Calculated properties

Formula & Symmetry & System & Functional & Remark & Result & measured \\
\hline
freestanding HfO$_2$ membrane with (101) faces and 5 cation layers, derived from the tetragonal P42/nmc polymorph & - & indexing cell 3.6 × 3.6 × 5.2 Å, biaxial strain: -1.5%, adsorbates: none & one-shot HSE06 on r2SCAN+rVV10 orbitals and geometries & not checked against measurements & surface energy (mean of both faces, relative to the equally strained crystal) 1.09 J/m2; energy relative to the bulk monoclinic (P21/c) phase without strain 458.8 meV per cation; energy of the equally strained crystal that it was cut from relative to the bulk monoclinic (P21/c) phase without strain 163.1 meV per cation & - \\
freestanding (001)-oriented ZrO$_2$ thin film 12 cation layers thick, cut from the ferroelectric orthorhombic Pca2_1 phase & - & polar c axis, OH⁻ groups added to the positive face and H⁺ ions to the negative face, 1 of each per 27 Å² surface cell & one-shot HSE06 on r2SCAN+rVV10 orbitals and geometries & not checked against measurements & surface energy (mean of both faces, relative to the crystal and free H2O at 0 K) 1.19 J/m2; energy relative to the bulk monoclinic (P21/c) phase and free H2O at 0 K 227.8 meV per cation; energy of the crystal that it was cut from relative to the bulk monoclinic (P21/c) phase 62.4 meV per cation & - \\
a free-standing (001) film of 3 cation layers cut from polar orthorhombic (Pca21) Hf0.5Zr0.5O2 & - & polar axis c, Hf and Zr in alternate planes, with 1 × (OH⁻ added on the positive face and H⁺ added on the negative face) per 26 Å² cell & HSE06 on r2SCAN+rVV10 geometries & not checked against measurements & surface energy (mean of both faces, relative to the crystal and free H2O at 0 K) 1.20 J/m2; energy relative to the bulk monoclinic (P21/c) phase and free H2O at 0 K 729.3 meV per cation; energy of the crystal that it was cut from relative to the bulk monoclinic (P21/c) phase 67.1 meV per cation; energy change from the bare film (per pair of charges put on the faces, taking up H2O, negative if favorable) -3.142 eV & - \\
freestanding (11$\bar{2}$0)-oriented film of wurtzite GaN (P63mc, 10 cation layers thick) & - & 1 H$_2$O adsorbed on each surface per 29 Å² cell & r2SCAN on r2SCAN+rVV10 geometries & the same calculation in r2SCAN+rVV10 missed its lab check & surface energy (mean of both faces, relative to the crystal and free H2O at 0 K) 0.79 J/m2; energy change from the bare film (per H2O taken up, negative if favorable) -2.090 eV & - \\
a free-standing (100) film of 6 cation layers cut from brookite (Pbca) TiO2 & - & indexed on a 9.2 × 5.4 × 5.1 Å cell, with 3 H2O taken up on each face per 28 Å² cell & r2SCAN+rVV10 & this method missed its lab check & surface energy (mean of both faces, relative to the crystal and free H2O at 0 K) -0.58 J/m2; energy change from the bare film (per H2O taken up, negative if favorable) -1.135 eV & - \\
16-cation-layer free-standing (110) slab of NaCl-type ZnO (Fm-3m) & - & zero adsorbate coverage & r2SCAN on r2SCAN+rVV10 geometries & not checked against measurements & surface energy (mean of both faces) 1.76 J/m2; energy relative to the bulk wurtzite (P63mc) phase 379.1 meV per cation; energy of the crystal that it was cut from relative to the bulk wurtzite (P63mc) phase 203.3 meV per cation; magnitude of the difference between its faces' vacuum levels 0.00 eV & - \\
orthorhombic HfSi(101) surface & No. 62 & outer planes as cut: Si/Si/HfSi/Hf at depths of 0.0/0.8/1.2/2.3 Å, axes: 6.9 × 3.8 × 5.2 Å & RPBE//rev-vdW-DF2 & not checked against measurements & surface energy (at mid-range chemical potentials) 1.79 J/m2 & - \\
cubic Ag(650) surface & No. 225 & unreconstructed (110) vicinal & RPBE on rescaled PBEsol geometries & not checked against measurements & surface energy 0.67 J/m2 & Ag (Fm-3m): mean surface energy 1.13 J/m² \\